Simulation summary

HSE06 ΔSCF on r2SCAN geometries gives a Ga atom (neighbours O at 1.86, 1.88 and 1.94 Å; H at 1.56 Å; nearest metal Ga at 3.13 Å; 1.56 Å from the defect) at an O vacancy holding one H (charge -1; as H on metal; the missing O was bonded to 3 Ga; nearest metals Ga at 1.5 Å, Ga at 1.7 Å, Ga at 2.1 Å, Zn at 3.6 Å and Ga at 3.6 Å) in amorphous oxide of Ga and Zn in the atomic ratio 2:1 (remark: not checked against measurements; a learned potential made the glass; metals trap two of the electrons; without the cell's charged background, about 0.2 eV higher per unit of positive charge) a Ga 2p core-level binding energy shift relative to the Ga average in the defect-free film of -0.21 eV. r2SCAN+rVV10//rev-vdW-DF2 predicts that solid Cr(C13H14)(CO)3 (C13H14 has SMILES C=CCC1=C(C)Cc2ccccc21) (molecular crystal, sp. gr. P21/c, Z(primitive) = 4) (remark: the same calculation in rev-vdW-DF2 missed its lab check on differences between like compounds) has an energy of sublimation in the static-lattice approximation of 136.1 kJ/mol and a subl. enthalpy (298 K, ΔE$_{static}$ − 2RT approximation) of 131.1 kJ/mol. HSE06 gives the $\mathrm{Be_{Zr}}$ defect in m-zirconium oxide (spin-polarized, total moment 0 μB at charge state 0 and 1 μB at charge state -1, not the lowest-energy structure but a metastable one at charge state -1) (remark: it has rearranged away from the named sites; the same atoms are lower as another defect; one charge is never the lowest (negative U)) a mass-weighted displacement ΔQ between charge states 0 and -1 of 6.39 amu^½ Å and a largest shift in atomic position between the relaxed 0 and -1 charge states of 0.89 Å. binary-encounter-Bethe (BEB) theory on G0W0 levels//ωB97X-D3(BJ) gives gaseous Ir(thd) (name: (2,2,6,6-tetramethyl-3,5-heptanedionato)iridium) (remark: not checked against measurements) a peak total electron-impact ionisation cross-section of 43.0 Å² and an electron energy E$_{max}$ at peak ionization cross section of 72 eV. DD-PBE0 on HSE06 geometries predicts that the $\mathrm{Nb_{Si}}$ defect in beta-silicon nitride [P6$_{3}$/m, #176] (charge -1, spin 1, about Cs symmetry, nucleus: Si with 4 N at 1.67 to 1.78 Å, 2.84 Å from the atom with the most spin) (remark: the isotropic part lacks core polarization) has a ²⁹Si Fermi contact term of -17.4 MHz and a ²⁹Si anisotropic HFCC A$_{aniso}$ (A∥ = A$_{iso}$ + 2A_aniso) of -0.43 MHz. optB86b-vdW on r2SCAN geometries predicts that dissolved Ag in ZrC [Fm-3m] (rich limits set by the pure elements or spontaneous vacancies, ignoring other compounds) (remark: not checked against measurements) has a Zr-rich equilibrium activation enthalpy of interstitial diffusion, with its most stable site as the zero of energy of 6.58 eV and a C-rich equilibrium activation enthalpy of interstitial diffusion, with its most stable site as the zero of energy of 5.39 eV. HSE06+D3(BJ)//r2SCAN+rVV10 predicts that a 2-atom Ni cluster on bare rutile TiO2(110) (lowest form found, unreacted with the surface) (remark: the same calculation in r2SCAN+rVV10 missed its lab check; the program warned about an electronic state; depends on the slab's thickness) has a binding energy per atom relative to isolated adatoms (positive = bound) of 0.37 eV and a detachment energy of one atom to an isolated adatom of 0.74 eV. r2SCAN+rVV10 gives the removal of one surface atom as SiI(g) on initially clean Si(111)-(2×2) adatom–rest-atom surface after adsorption of 2.6 I atoms per nm² (A = 1.53 nm² per surface cell) (remark: not checked against measurements; a rebuilt layer, which a real surface needn't reach; an upper bound) a lowest removal energy found among the sites, with any ligands supplied by the surface of 4.68 eV. r2SCAN on r2SCAN+rVV10 geometries gives a surface O atom (bonded to H and 2 La, and to Al of the adsorbate; donating an H bond to O; 0.1 Å above the adsorbate-free surface's top heavy atom) beside the adsorbed product of the step O-H* + AlMe2(OiPr) → O-AlMe(OiPr)* + CH4 on hydroxylated (0001) surface of hexagonal La$_{2}$O$_{3}$ with 10.0 OH groups per nm² (θ = 0.83 nm⁻²) (remark: one of several forms of this termination; the surface is metastable, as it has a lower form; the product may have lower forms; a little less sure, as it converged slowly) a q$_{Bader}$(O) with the core hole (hole charge included) of -0.94 e. PBEsol at r2SCAN's lattice gives P on C's site next to vanadium (V, which isn't a vacancy) on Si's site in 4H-SiC [P63mc] (4H polytype, charge +2, C3v symmetry) a mean P–Si distance (defect P to 3 Si neighbours) of 2.186 Å. rev-vdW-DF2//r2SCAN+rVV10 predicts that InMe3 adsorbed on bare Ge(111), with adatoms and rest atoms (2×2) (coverage 0.60 per nm², reacted: split into InC2H6 (on Ge) and CH3 (on Ge), 1 In-C bond opened) (remark: the same calculation in r2SCAN+rVV10 missed its lab check; other products may be lower) has a reactive adsorption energy from the gas (negative if exothermic) of -1.70 eV. G0W0@ωB97X-D3(BJ)//ωB97X-D3(BJ) gives gaseous SnCl(OH) (name: chloro(hydroxo)tin) (remark: not checked against measurements) an IE of occupied level 2, numbered from the top with degenerate levels merged of 11.4 eV, an IE of occupied level 3, numbered from the top with degenerate levels merged of 11.4 eV, an IE of occupied level 4, numbered from the top with degenerate levels merged of 12.0 eV, an IE of occupied level 5, numbered from the top with degenerate levels merged of 12.3 eV, an IE of occupied level 6, numbered from the top with degenerate levels merged of 14.8 eV and an IE of occupied level 7, numbered from the top with degenerate levels merged of 17.1 eV. rev-vdW-DF2 predicts that the band of the Mo-C stretch of C bonded to Mo and O (one mode per cell) at the reacting site after the step Mo(CO)6 → Mo(CO)5* + CO* on bare Cu(111) (0.9 nm² cell) (remark: not checked against measurements; the product may have lower forms) has an IR intensity per cell from the dynamic dipole normal to the surface of 0.2 km/mol. r2SCAN gives a Ga atom (bonded to 5 O; 3.65 Å from the defect) at interstitial H (charge -1; as H on metal; nearest metals In at 1.8 Å, In at 2.1 Å, Ga at 2.7 Å, In at 3.2 Å and Ga at 3.4 Å) in amorphous In-Ga oxide (In:Ga = 1:1) (remark: such values missed their lab check; a learned potential made the glass; usually not the lowest form at this charge; includes a lasting rearrangement of the glass) a ⁷¹Ga quadrupole coupling constant (C_Q) of -11.0 MHz and an EFG asymmetry parameter η of 0.63. rev-vdW-DF2 gives the surface reaction AlClI$_{2}$* → AlI$_{2}$* + Cl* over θ-CuAl$_{2}$(101) (Al/Cu termination) (remark: this method missed its lab check) a barrier height from the adsorbed reactant to the transition state of 0.17 eV and a TS energy vs. gas-phase reactant of -1.70 eV. r2SCAN gives an O atom (bonded to 3 In and 1 Zn; 3.13 Å from the defect) at an O vacancy with one H 4.1 Å away (charge -1; as H on metal; the missing O was bonded to 2 In and 2 Zn; the metals nearest to the vacant site are Zn at 1.6 Å, In at 1.8 Å, In at 2.5 Å, In at 3.1 Å and Zn at 3.3 Å) in amorphous oxide of In and Zn in the atomic ratio 1:1 (remark: such values missed their lab check; a learned potential made the glass; metals trap two of the electrons, and in HSE06 such forms are almost never as stable as charge +1) a ¹⁷O QCC (C_Q) of -3.94 MHz and an EFG asymmetry parameter η of 0.80. r2SCAN+rVV10 gives a free-standing (001) slab of tetragonal (P42/nmc) HfO$_{2}$ with 8 cation layers (indices based on a 3.6 × 3.6 × 5.2 Å unit cell, F substituted for 2 O per 25 Å² on each face, 2 F per O removed) (remark: not checked against measurements; it may have no barrier to the lower form; only metastable; the k-mesh can miss a band edge) an electron affinity from the bulk CBM, averaged over both surfaces of 3.61 eV. HSE06 predicts that a $\mathrm{Y_{Zr}}$-$\mathrm{N_{O}}$ pair in zirconium orthosilicate [I4$_{1}$/amd, #141] (charge 0, spin 1, about Cs symmetry, nucleus: Y with 7 O at 2.20 to 2.38 Å and 1 N at 2.69 Å, part of the defect, 2.69 Å from the atom with the most spin) (remark: the isotropic part lacks core polarization) has an isotropic hyperfine constant a of yttrium-89 of 0.62 MHz and an A$_{dip}$(⁸⁹Y) (A∥ = A$_{iso}$ + 2A_dip) of -1.18 MHz. r2SCAN predicts that an In atom (with a share of the trapped electrons; neighbours O at 2.09, 2.12, 2.12 and 2.20 Å; nearest metal Ga at 2.81 Å; 2.05 Å from the defect) at an O vacancy with one H 2.5 Å away (charge -1; as H on metal; the missing O was bonded to 3 In and 1 Ga; the metals nearest to the vacant site are Ga at 1.6 Å, In at 2.1 Å, In at 2.2 Å, In at 2.4 Å and In at 3.6 Å) in In-Ga-Zn oxide (amorphous, 10:1:1 metal atomic ratio) (remark: a learned potential made the glass; the structure isn't a minimum in HSE06; metals trap two of the electrons, and in HSE06 such forms are almost never as stable as charge +1) has a change in atomic-sphere s occupancy Δn$_{s}$ (same atom, with the defect minus without) of 0.05. rev-vdW-DF2 predicts that the reaction Hf(MeCp)(NH2)* → Hf(MeCp)* + NH2* on Hf/N-terminated HfN(100) (remark: this method puts whole depositions too far uphill) has a ΔE$_{rxn}$ (species adsorbed separately) of 1.22 eV. HSE06 gives substitutional vanadium on the silicon site in the vicinity of the polar-face 4H-SiC/SiO$_{2}$ interface (C-coordinated site (CN = 4) in 4H-SiC, d = 1.3 Å from interface 2, (000$\bar{1}$) C face in contact with SiO$_{2}$) (remark: one site in one model; this method missed its lab check) an isotropic 51V hyperfine splitting constant of the atom bearing the most spin density, in the -1 charge state of -122.0 MHz. HSE06+D3(BJ) predicts that interstitial H near the interface of amorphous HfO2 on monolayer WS2 (0.4 Å into the monolayer WS2 from interface 2, bonded to 1 O at charge +1, bonded to 1 Hf at charge -1) (remark: one site in one model; one charge is only metastable; this method missed its lab check) has a trap level E$_{t}$(+1/0) measured from E$_{V}$ of the WS$_{2}$ monolayer of 4.21 eV, a depth of the (+1/0) trap level below the conduction band edge of monolayer WS$_{2}$ of -2.14 eV, an E$_{t}$ − E$_{v}$ (+1/0), a-HfO$_{2}$ of 5.56 eV, a CTL (+1/0) depth below the a-HfO$_{2}$ CBM of 0.00 eV, a trap level E$_{t}$(+1/-1) measured from E$_{V}$ of the WS$_{2}$ monolayer of 2.79 eV and a depth of the (+1/-1) trap level below the conduction band edge of monolayer WS$_{2}$ of -0.72 eV. r2SCAN+rVV10//rev-vdW-DF2 gives the reaction Rh(EtCp)(chd)(g) + 13/2 O3(g) → Rh(s) + C6H6(g) + 7 CO2(g) + 11/2 H2O(g) (chd: 1,3-cyclohexadiene) (remark: this method missed its lab check, putting depositions too far uphill) a ZPE-uncorrected reaction energy (electronic energies only) of -52.03 eV, a reaction free energy at 200 °C with each gas at 1 bar of -55.86 eV, a reaction free energy at 300 °C with each gas at 1 bar of -56.71 eV and a reaction free energy at 400 °C with each gas at 1 bar of -57.55 eV. r2SCAN molecular dynamics predicts that a primary Se recoil in tungsten diselenide (2H polytype, 3-fold W-coordinated, 150-atom supercell at 0 K, r2SCAN+rVV10 lattice constants, recoil along [-1 0.04 0.96 0.42], 4° from the nearest bond direction, impact parameter 0.2 Å to the W atom 2.5 Å ahead) has a maximum PKA displacement at a recoil energy of 32.6 eV of 2.34 Å and a maximum PKA displacement at a recoil energy of 35.7 eV of 2.49 Å.